Computed values

Mo3SeBr7 in P3m1 | r2SCAN+U+rVV10 | theoretical band gap Eg 2.40 eV
cubic diamond (C), substitutional Er atom | r2SCAN with HSE06 band edges (remark: 4f levels left out) | double donor level (2+/+) above Ev 0.23 eV | double donor level (2+/+) below Ec 5.08 eV | donor level (+/0) above Ev 1.13 eV | donor level (+/0) below Ec 4.17 eV | acceptor level (0/-) above Ev 2.49 eV | acceptor level (0/-) below Ec 2.82 eV
NbxMn1−xB2 (x = 0.25) in P6/mmm, configurationally random alloy | r2SCAN | alloy formation energy relative to the end members 39.7 meV per atom | regular solution parameter Ω 0.635 eV per shared site | density 5.65 g cm⁻³ | excess volume relative to Vegard's law 2.7 %
(101)-oriented Ga3Co4Ta surface in I4/mmm, terminated by a half layer of Ga, with Co, Ga, Co and Ta beneath | r2SCAN | out-of-plane displacement of outer gallium atoms (positive away from the slab centre) -0.19 Å
(01-1)-oriented CuSb6O16S2 surface in P-1, O-terminated, with OS beneath, from the bulk band edges | HSE06 | electron affinity (EA) 4.82 eV
SrxBa1−xO2 (x = 0.486) in I4/mmm, configurationally random alloy | r2SCAN | formation energy from the elements -2.08 eV/atom
ErNaS2 in R-3m, H interstitial defect, under the most favorable growth conditions for the defect | r2SCAN with HSE06 band edges | formation energy with the Fermi level at midgap 1.76 eV
Li2SnSe3 in Cc, interstitial Se | r2SCAN+rVV10 with HSE06 band edges | double donor level (2+/+) above Ev 0.55 eV | double donor level (2+/+) below Ec 1.66 eV | donor level (+/0) above Ev 0.78 eV | donor level (+/0) below Ec 1.43 eV | transition level (0/2-) above Ev 2.13 eV | transition level (0/2-) below Ec 0.07 eV
(11-21)-oriented Zn6Gd2Ge3 surface in P-62m, terminated by 4 Zn, with Zn beneath | r2SCAN | E_vac − EF 3.92 eV
Ge3O4 in P42/mbc, O vacancy, site 8g at 0.33 0.83 0.25 | r2SCAN with HSE06 band edges (remark: further charges may be stable) | number of unpaired electrons (q = +2) 0.00 | number of unpaired electrons (q = +1) 1 | number of unpaired electrons (q = 0) 0.00 | number of unpaired electrons (q = -1) 1 | number of unpaired electrons (q = -2) 0.00
(010)-oriented Pt2CuS4 surface in P2/m, Cu2S2-terminated, with Pt beneath | r2SCAN | E_vac − EF 5.86 eV
(01-12)-oriented W2Ba3O9 surface in R-3c, O-terminated, with BaO beneath | r2SCAN | out-of-plane displacement of outer oxygen atoms (positive away from the slab centre) -0.02 Å